Simulation summary

the gas-phase dissociative ionization e⁻ + SeO2(OH)2 → SeO2(OH) + OH⁺ + 2 e⁻ was studied in r2SCAN-D4//ωB97X-D3(BJ) (remark: not checked against measurements), where its thermodynamic threshold (T = 0 K) equals 15.56 eV.
Within r2SCAN-D4//ωB97X-D3(BJ), the dipolar dissociation (DD) channel e⁻ + BHBr2 → H⁻ + [BBr2]⁺ + e⁻ (gas phase) (remark: not checked against measurements) is found to have a thermodynamic threshold (T = 0 K) of 10.73 eV.
Within r2SCAN-D4//ωB97X-D3(BJ), the gas-phase dissociative electron attachment e⁻ + BMe(AsH3) → B(AsH3) + CH3⁻ (remark: not checked against measurements; a ground state's spin is unsure) is found to have a thermodynamic threshold (T = 0 K) of 3.55 eV.
Within ωB97M-V//ωB97X-D3(BJ), dissociative electron ionisation of an isolated CoOF molecule into CoO⁺, atomic fluorine and 2 outgoing electrons (remark: not checked against measurements) is found to have a thermodynamic threshold (T = 0 K) of 13.62 eV.
the gas-phase dissociative ionization e⁻ + InBr3(NCMe) → InBr2(NCMe) + Br⁺ + 2 e⁻ (NCMe: acetonitrile) was studied in PBE0-D3(BJ)//ωB97X-D3(BJ) (remark: not checked against measurements), where its thermodynamic threshold (T = 0 K) equals 15.13 eV.
the gas-phase dissociative ionization e⁻ + AsH2(NEt2) → AsH(NEt2) + H⁺ + 2 e⁻ was studied in CCSD(T)//ωB97X-D3(BJ) (remark: not checked against measurements), where its thermodynamic threshold (T = 0 K) equals 16.42 eV.
Within B2GP-PLYP-D3(BJ)//ωB97X-D3(BJ), the gas-phase dissociative electron attachment e⁻ + Ta(NEt)Cl3 → Ta(NEt)Cl2⁻ + Cl (remark: not checked against measurements) is found to have a thermodynamic threshold (T = 0 K) of 3.55 eV.
the gas-phase dissociative ionization e⁻ + WEtF5 → WF5⁺ + C2H5 + 2 e⁻ was studied in r2SCAN-D4//ωB97X-D3(BJ) (remark: not checked against measurements), where its thermodynamic threshold (T = 0 K) equals 10.76 eV.
Within PBE0-D3(BJ)//ωB97X-D3(BJ), the gas-phase dissociative electron attachment e⁻ + InCpMe → InMe⁻ + Cp (remark: not checked against measurements) is found to have a thermodynamic threshold (T = 0 K) of 0.99 eV.
the gas-phase dissociative ionization e⁻ + SiMe3(dmp) → SiMe3⁺ + dmp + 2 e⁻ (dmp: 3-dimethylaminopropyl) was studied in PBE0-D3(BJ)//ωB97X-D3(BJ) (remark: not checked against measurements), where its thermodynamic threshold (T = 0 K) equals 9.87 eV.
the gas-phase dissociative ionization e⁻ + AlHPh → AlH⁺ + Ph + 2 e⁻ was studied in CCSD(T)//ωB97X-D3(BJ) (remark: not checked against measurements), where its thermodynamic threshold (T = 0 K) equals 10.69 eV.
Within B2GP-PLYP-D3(BJ)//ωB97X-D3(BJ), the gas-phase ion-pair formation e⁻ + SiH3(hmds) → SiH3⁻ + hmds⁺ (rearranged) + e⁻ (hmds: bis(trimethylsilyl)amido) (remark: not checked against measurements) is found to have a thermodynamic threshold (T = 0 K) of 8.92 eV.
Within CCSD(T)//ωB97X-D3(BJ), the dissociative (e,2e) reaction of gas-phase H3PO4 leading to neutral HOPO2OH and the H⁺ ion (parent molecule: phosphoric acid) (remark: not checked against measurements) is found to have a thermodynamic threshold (T = 0 K) of 18.51 eV.
the gas-phase ion-pair formation e⁻ + WO2Cl → WO2⁺ + Cl⁻ + e⁻ was studied in PBE0-D3(BJ)//ωB97X-D3(BJ) (remark: not checked against measurements), where its thermodynamic threshold (T = 0 K) equals 10.09 eV.
the gas-phase dissociative ionization e⁻ + MnCl2 → MnCl + Cl⁺ + 2 e⁻ was studied in B2GP-PLYP-D3(BJ)//ωB97X-D3(BJ) (remark: not checked against measurements), where its thermodynamic threshold (T = 0 K) equals 17.36 eV.
Within r2SCAN-D4//ωB97X-D3(BJ), the gas-phase ion-pair formation e⁻ + MoO(OEt) → Mo(OEt)⁺ + O⁻ + e⁻ (remark: not checked against measurements) is found to have a thermodynamic threshold (T = 0 K) of 12.35 eV.